At the r2SCAN+rVV10 level, initially clean monoclinic ZrO2(-111) with 10.5 O atoms per nm² replaced by S (1.33 nm² cell) (remark: a rebuilt layer, which a real surface needn't reach; from a provisional projection) shows a mean S-Zr ICOHP for added sulfur bonded to 3 Zr of -3.61 eV and a ⟨ICOBI⟩(S–Zr), added S, CN_Zr = 3 of 0.67.